Calculated properties

HfCu2 (P6/mmm), Ag substituting for Cu, 1 in 24 / PET-OMAD-S (machine-learned potential) / energy of substitution: 0.36 eV
GaHf4N2Sn (P-6m2) / mBEEF / density of states N(E) averaged over approximately E_F ± 0.4 eV: 0.344 states/eV per atom
Ge2PSc6Te3 (C2/m), (010) face, 17.7 Å thin film / BEEF-vdW / E_vac − E_F: 4.19 eV
AgCuNi6 (P-1) / SevenNet-l3i5 (machine-learned potential) / volume: 11.8 A^3/atom
ScSe2Y (P-3m1), neutral Sc_Y center, relative to the pure elements, supercell of 36 atoms / r²SCAN+SOC (remark: doubtful: it includes the strain energy of another functional's geometry) / E_f: 0.41 eV
Ag3Pt2 (P42/m), (001) face, 8.0 Å thin film / HSE06 (remark: doubtful: it includes the strain energy of another functional's geometry) / surface formation energy: 1.29 J/m2
Ag2Ca3 (P4/mbm), (101) face, 11.4 Å thin film / HSE12s (remark: doubtful: it includes the strain energy of another functional's geometry) / surface formation energy: 0.67 J/m2
Au4Ga3Sn3 (P3m1) / HISS (remark: doubtful) / density of states N(E) averaged over approximately E_F ± 0.4 eV: 0.291 states/eV per atom
MgIrGe (P4/nmm) / TM / density of states N(E) averaged over approximately E_F ± 0.2 eV: 0.411 states/eV per atom
AuCd2GaO4 (Aem2) / SCAN+rVV10 / density of states N(E) averaged over approximately E_F ± 0.4 eV: 0.236 states/eV per atom
AuGe3Sr2 (Fmmm), Ag_Au center, 1 of 4 replaced / PBEsol / density of states N(E) averaged over approximately E_F ± 0.4 eV: 0.272 states/eV per atom
orthorhombic perovskite lanthanum vanadite, H_O center (5-fold site), 1 of 24 replaced / r²SCAN (remark: not the ground state) / density of states N(E) averaged over approximately E_F ± 0.4 eV: 0.289 states/eV per atom / spin polarisation in the vicinity of the Fermi level: 99.95 % / total magnetic moment per cell: 17 μB / maximum spin magnetic moment on a single atom: 1.681 μB
Ag3NbSe2Te2 (Cmm2), neutral Nb_Te center, 32-atom host supercell / HSE06 / theoretical widest gap in the density of states around E_F: 0.742 eV / theoretical energy gap between occupied and unoccupied states: 0.742 eV / total magnetic moment per cell: 3 μB / maximum spin magnetic moment on a single atom: 2.047 μB
Hf2Se8TiZr (C2/m) / PET-OMAD-S+D3(BJ) (machine-learned potential) / enthalpy of formation: -1.25 eV atom⁻¹
Au4PtSc5 (P4/mmm), (110) face, 7.1 Å thin film / HSE06 / theoretical bandgap: 0.00 eV
Cl2N3S2V (P-1) / SCAN+rVV10 / theoretical widest gap in the density of states around E_F: 0.838 eV / theoretical energy gap between occupied and unoccupied states: 0.838 eV
CoSi2WZr (I-4m2), (100) face, 3.7 Å thin film / HSE06 / net magnetic moment μ: 0.20 μB/atom
BiGaZn (F-43m), neutral Va_Ga center, relative to the pure elements, supercell of 24 atoms / PBEsol (remark: doubtful) / E_f: 0.19 eV
S3Se3TiZr2 (Cm), two-dimensional crystal, 1-layer / LDA / ionization energy: 5.83 eV
Ca2O6PbZr (R3), neutral Pb_Ca center (site 1 of 2), 40-atom host supercell / HSE06 / theoretical widest gap in the density of states around E_F: 2.994 eV / theoretical energy gap between occupied and unoccupied states: 2.994 eV
Hg2STe2Zn (P3m1), (11-20) face, 6.5 Å thin film / TASK / electron affinity (EA): 3.79 eV
thortveitite-type scandium pyrogermanate, Nb_Ge center, 1 of 6 replaced / AM05 (remark: doubtful: it includes the strain energy of another functional's geometry) / energy of substitution: -1.28 eV
HgC4N2H4Br2 (C2/m), (100) face, 17.9 Å thin film / HSE12s / theoretical lowest direct bandgap: 3.413 eV
wurtz-stannite Cu2FeS4Si / PBEsol+DMFT / maximum dynamically screened moment of a d shell in the paramagnetic state: 3.783 μB / max. instantaneous d moment: 3.822 μB
CGaZr2 (R-3m), (11-20) face, 9.9 Å thin film / r²SCAN / surface formation energy: 2.26 J/m2
AsIn6N5 (P31m), neutral As_i center, 36-atom host supercell / r²SCAN / theoretical widest gap in the density of states around E_F: 0.285 eV / theoretical energy gap between occupied and unoccupied states: 0.000 eV
As5Ga2In4P (Pm), neutral In_Ga center (site 1 of 2), 24-atom host supercell / r²SCAN / mean radial displacement of the defect's first coordination shell (positive outward): 0.122 Å / largest atomic shift in the host crystal: 0.140 Å
Co4Hf5Zn (P4/mmm) / PBEsol / volume: 15.6 A^3/atom
Sr2FeNbO6 (P21/c), neutral Sr-on-Nb antisite, 40-atom cell / HSE06 (remark: not the ground state) / theoretical widest gap in the density of states around E_F: 1.394 eV / theoretical energy gap between occupied and unoccupied states: 1.394 eV / total magnetic moment per cell: 17 μB [experimental value: undoped Sr2FeNbO6 (cubic double perovskite, Fm-3m): band gap 2.06 eV]
Ag4Zn3 (I4/mmm) / PBEsol / a-axis lattice constant: 3.045 Å / unit cell dimension c: 23.25 Å / crystal density: 9.668 g cm⁻³ / mean nearest-neighbour distance: 2.662 Å / min. internuclear distance: 2.625 Å
B20 nickel monosilicide, Hf_Ni center, 1 of 16 replaced / OFR2 (remark: doubtful: it includes the strain energy of another functional's geometry) / energy of substitution: 0.74 eV
Ge3SiC4 (P-6m2), neutral Si-on-Ge antisite (site 2 of 2), 32-atom cell, from the pure elements / r²SCAN+rVV10 / E_f: -1.20 eV